Within r2SCAN+rVV10, the ligand transfer F* + TiCl4 → Cl* + TiFCl3, which hands Cl to a top Zr atom (originally bonded to 6 F) on β-ZrF4(100) (1.54 nm² cell) (remark: the saddle may be that of another motion) is found to have a change in zero-point energy from the adsorbed state to the transition state of -0.01 eV and a zero-point energy correction to the transition-state energy, relative to the separated reactants of 0.03 eV. Within ωB97M-V/SMD//B3LYP-D4, the splitting of the silicon–hydrogen bond of Si(GeH$_3$)$_3$–H (a cluster mimicking SiGe) by solvent water (3 additional explicit water molecules, pure water, associative mechanism) (remark: this method missed its lab check; the change with temperature is unreliable) is found to have an effective activation Gibbs energy at 80 °C (maximum rise above the lowest preceding minimum, reactants included) of 153.9 kJ/mol, a log10 of the pseudo-first-order Eyring rate constant per bond in s⁻¹ at 80 °C in pure water of -9.9, an effective activation Gibbs energy at 160 °C (maximum rise above the lowest preceding minimum, reactants included) of 167.9 kJ/mol and a log10 of the pseudo-first-order Eyring rate constant per bond in s⁻¹ at 160 °C in pure water of -7.3. an isolated pair of neutral Ge and La atoms (lowest electronic state found, positive if the La end is positive) was studied in scalar-relativistic r2SCAN, where its dipole moment at R = 0.7 Å equals 1.18 D, its dipole moment at R = 0.8 Å equals 1.61 D, its dipole moment at R = 0.9 Å equals 2.70 D, its dipole moment at R = 1 Å equals 3.83 D, its dipole moment at R = 1.1 Å equals 4.73 D and its dipole moment at R = 1.2 Å equals 5.22 D. the aqueous half-reaction [CeO(H2O)6]²⁺ + e⁻ ⇌ [Ce(OH)2(H2O)5]⁺ was studied in ωB97M-V/SMD//B3LYP-D4 with 12 explicit outer waters (remark: the method's mean absolute error on like measurements is 0.19 V), where its standard potential E° vs. SHE equals 1.08 V. Within DFT-r2SCAN, A15 Zr3Au in Pm-3n (r2SCAN structure) is found to have a mean Fermi velocity v$_F$ of 3.86 ×10⁵ m/s. Within ωB97X-D3(BJ), gaseous GeF3(OH)⁺ (doublet, cation of: trifluoro(hydroxy)germane) is found to have a distance from central Ge to ligand F of 1.664 Å, a Ge–O distance of 1.988 Å, a smallest angle subtended at germanium by two bonded fluorine atoms of 117 degrees, a ∠(F–Ge–F)_max of 119 degrees, a smallest ∠(F–Ge–O) of 97 degrees and a θ$_{max}$(F–Ge–O) of 101 degrees. Within DFT-r2SCAN, an O atom (bonded to 3 In and 1 Zn; 3.12 Å from the defect) at an O vacancy holding two H (charge +2; as one H on metal and a hydroxyl; the missing O was bonded to 3 In and 1 Zn; nearest metals In at 2.0 Å, In at 2.5 Å, In at 2.6 Å, Zn at 2.6 Å and In at 3.6 Å) in amorphous InGaZnO_x (In/Ga/Zn molar ratio 5/1/3) (remark: not checked against measurements; a learned potential made the glass; without the cell's charged background, about 0.2 eV higher per unit of positive charge; with the core hole its sign may differ) is found to have an O 1s binding energy shift without final-state effects, relative to the O average in the defect-free film of 0.20 eV and an initial-state oxygen 1s core-electron binding energy minus that of the same atom without the defect of 0.01 eV. a freestanding Hf$_{0.5}$Zr$_{0.5}$O$_2$ membrane with (001) faces and 6 cation layers, derived from the polar oIII polymorph (Pca2_1) (polar axis c, Hf and Zr in alternate planes, with 1 × (O replaced by NH) on each face per 26 Å² cell, faces named by its polarization as cut) was studied in LDA on r2SCAN+rVV10 geometries (remark: not checked against measurements; the film left that phase as it relaxed, and what it became depends on the search), where its surface excess energy per unit area, averaged over the top and bottom surfaces and referenced to the crystal and free NH$_3$ and H$_2$O at 0 K equals 2.382 J/m^2 and its formation energy relative to bulk monoclinic P21/c and gas-phase NH$_3$ and H$_2$O at 0 K equals 699.2 meV per cation. Within binary-encounter-Bethe (BEB) theory on Hartree-Fock orbitals with an ωB97M-V threshold, gaseous As(NMe2) (name: (dimethylamido)arsenic) (remark: not checked against measurements; a ground state's spin is unsure) is found to have a total EI cross section (8 eV) of 0.164 Å², a total EI cross section (10 eV) of 0.628 Å², a total EI cross section (12 eV) of 1.34 Å², a total EI cross section (15 eV) of 2.58 Å², a total EI cross section (20 eV) of 5.02 Å² and a total EI cross section (30 eV) of 8.56 Å². An O atom (neighbours Ga at 1.88 Å (which has 4 O), In at 2.09 Å (5 O), In at 2.18 Å (5 O), In at 2.58 Å (6 O); 2.48 Å from the defect) at an O vacancy (charge +2; the missing O was bonded to 3 In; nearest metals In at 2.3 Å, In at 2.3 Å, In at 2.5 Å, In at 3.1 Å and In at 3.2 Å) in amorphous In-Ga-Zn oxide (In:Ga:Zn = 10:1:1) was studied in HSE06 on r2SCAN geometries (remark: such values missed their lab check; a learned potential made the glass), where its ¹⁷O quadrupole coupling constant (C_Q) equals 3.46 MHz and its EFG tensor asymmetry equals 0.55. the MoF5/(CH3)2NNH2 thermal ALD process for Mo on Mo(110) (doses: 10 Pa for 2 s then 100 Pa for 10 s, with 5 s purges) was studied in a mean-field microkinetic model on r2SCAN+rVV10//rev-vdW-DF2 (worse than guessing on published processes) (remark: this model missed its lab check; unlimited, CVD-like growth from an endless supply of gas; not yet steady; the outcome rests on a by-product's vapour pressure, which is very unsure), where its net number of Mo atoms deposited per unit area per cycle at 200 °C equals 0.70 atoms/nm². the reaction La(SH)$_2$(g) + e⁻ → La(SH)(g) + SH⁺(g) + 2e⁻ was studied in PBE0-D3(BJ)//ωB97X-D3(BJ) (remark: not checked against measurements), where its thermochemical reaction threshold ΔE(0 K) equals 14.15 eV. Within B2GP-PLYP-D3(BJ)//ωB97X-D3(BJ), the gas-phase ion-pair formation e⁻ + AsHMe → AsMe⁺ + H⁻ + e⁻ (remark: not checked against measurements) is found to have a thermochemical reaction threshold ΔE(0 K) of 10.84 eV. Within optB88-vdW on rev-vdW-DF2 geometries, an ordered monolayer of the silanetriol C10H7F17O3Si (O-H* + R-Si(OH)3 → O-Si(OH)2R* + H2O, R = 1H,1H,2H,2H-perfluorodecyl) on (0001)-oriented α-Al$_2$O$_3$ with a hydroxylated surface (15.3 bridging OH sites/nm²) (remark: not checked against measurements; the silanes aren't cross-linked; a small difference, which magnifies errors) is found to have a grafting energy per additional molecule between grafting densities of 2.56 and 3.41 nm⁻² (negative = favourable) of -1.4 eV. Within HSE06 + transition-state theory with a kT/h prefactor, an As DB with one Al, one Ga and one In back bond near the Al$_{2}$O$_{3}$/As-terminated In$_{0.5}$Ga$_{0.5}$As(001) interface (1.1 Å into the In0.5Ga0.5As from interface 1, the upper As-terminated (001) face of In0.5Ga0.5As against Al2O3, total charge 0, reaction: As-H → bare As + H on a nearby anion) (remark: one path at one site in one model; not checked against measurements) is found to have a log10 of the ZPE-corrected forward rate constant in s⁻¹ at 125 °C of 3.2 and a log10 of the ZPE-corrected forward rate constant in s⁻¹ at 400 °C of 7.4. Within HISS, Pd on Hf's site in monoclinic HfO2 in P21/c (net spin 0 μB at charge 0 and 1 μB at charge -1) (remark: such values missed their lab check) is found to have a vertical PL energy, conduction band electron captured by the defect at q = 0 of 2.52 eV and a vertical photoionization energy for electron emission from charge state -1 of 5.23 eV. A Zn atom (neighbours O at 1.95, 2.00 and 2.05 Å; H at 1.75 Å; nearest metal Ga at 2.94 Å; 1.75 Å from the defect) at an O vacancy holding one H (charge +1; as H on metal; the missing O was bonded to 3 In and 1 Zn; nearest metals Zn at 2.0 Å, In at 2.0 Å, In at 2.7 Å, In at 3.1 Å and Ga at 3.3 Å) in amorphous phase of InGaZnO$_4$ (3 K/ps quench) was studied in LAK on r2SCAN geometries (remark: such values missed their lab check; a learned potential made the glass), where its C_Q(⁶⁷Zn) equals 23.6 MHz and its EFG tensor asymmetry equals 0.58. Within DFT (LDA), HfO$_2$:Sb (Pca2₁, 18.8% cation-site substitution, 4.69% of O sites vacant for charge balance) (unstressed, disorder represented by a single Hf$_{26}$Sb$_6$O$_{61}$ quasirandom cell) is found to have a direction-averaged clamped-strain static permittivity of 24.1, a static dielectric tensor component ε$_{11}$ at fixed strain, with 1 along the long axis a of 21.9, a clamped static relative permittivity along b of 25.3 and an ε$_{33}$^S (static, polar axis c) of 25.2. The O atom (of those within 4 Å) whose 1s level changes most at an O vacancy (charge +2) in amorphous In2O3 was studied in r2SCAN with half a core hole (remark: such values missed their lab check; a learned potential made the glass; some sites aren't minima in HSE06; some sites include a lasting rearrangement of the glass), where its normalized first moment of the O K-edge absorption spectrum over 528–548 eV (1 eV broadening, calibrated to the measured ZnO peak, 16-site average) equals 538.19 eV, its center of gravity of the O K-edge absorption spectrum between 528 and 548 eV (broadened by 1 eV, calibrated against the measured peak of ZnO, lowest of 16 sites) equals 537.69 eV, its centroid energy E$_c$ of the O K-edge X-ray absorption spectrum (integration window 528–548 eV, 1 eV broadening, measured ZnO peak as energy calibrant, largest value for 16 sites) equals 538.63 eV, its 1-sigma spread of the intensity-weighted mean energy of the O K-edge absorption over 16 sites equals 0.22 eV, its intensity-weighted mean energy of O K-edge absorption in the 528–548 eV range, averaged over the 9 sites where the absorber bonds to 3 In, with spectra broadened by 1 eV and calibrated to the measured peak of ZnO equals 538.26 eV and its intensity-weighted mean energy of O K-edge absorption in the 528–548 eV range, averaged over the 7 sites where the absorber bonds to 4 In, with spectra broadened by 1 eV and calibrated to the measured peak of ZnO equals 538.10 eV. Within HSE06 on r2SCAN geometries, an O atom (neighbours Ga at 1.80 Å (which has 4 O), Zn at 1.93 Å (4 O), Zn at 1.99 Å (4 O); 3.05 Å from the defect) at interstitial H (charge -1; as H on metal; nearest metals Ga at 1.6 Å, Zn at 2.0 Å, Zn at 2.1 Å, Zn at 3.2 Å and Zn at 3.3 Å) in amorphous InGaZnO_x (In/Ga/Zn molar ratio 1/3/6) (remark: such values missed their lab check; a learned potential made the glass; usually not the lowest form at this charge) is found to have a ¹⁷O quadrupole coupling constant (C_Q) of 4.93 MHz and an EFG tensor asymmetry of 0.73. An Ag$_{\mathrm{Ni}}$ center in B2 nickel monoaluminide in Pm$\bar{3}$m was studied in DFT-PBEsol (remark: not checked against measurements), where its diagonal component of the isotropic elastic dipole tensor, P$_{11}$ = P$_{22}$ = P$_{33}$ (positive for lattice expansion) equals 8.6 eV. the gas-phase ion-pair formation e⁻ + ZrF4(SMe2) → ZrF3(SMe2)⁺ + F⁻ + e⁻ was studied in PBE0-D3(BJ)//ωB97X-D3(BJ) (remark: not checked against measurements), where its thermochemical reaction threshold ΔE(0 K) equals 9.15 eV. single Sb atom on freestanding GaS monolayer with one S vacancy in the top S layer was studied in RPBE on r2SCAN+rVV10 geometries (remark: the same calculation in r2SCAN+rVV10 missed its lab check; may not be converged), where its E$_{ads}$ at the most favorable site, referenced to the isolated atom, positive for binding equals 1.79 eV, its energy at the penetration transition state, referenced to the free atom equals 1.52 eV, its ΔE at the most stable site, relative to an adatom on the defect-free sheet equals -1.89 eV and its energy relative to an adatom on the pristine sheet at the transition state for passing through equals 1.43 eV. β-Ga2O3 (C2/m) with Mo on 2.5% of the Ga sites (9.5×10²⁰ cm⁻³) (periodic array of neutral dopants, site beside 6 O, at the undoped r2SCAN lattice, no spin-orbit coupling) was studied in DFT-r2SCAN (remark: not checked against measurements), where its mean energy of the minority-spin Mo d level in the conduction band (above the valence band edge) equals 5.49 eV, its bottom of the minority-spin Mo d level in the conduction band (above the valence band edge) equals 5.21 eV, its top of the minority-spin Mo d level in the conduction band (above the valence band edge) equals 5.78 eV, its electron filling of the minority-spin molybdenum d level within the conduction band equals 0.0 % and its share on Mo of the minority-spin Mo d level in the conduction band equals 66 %.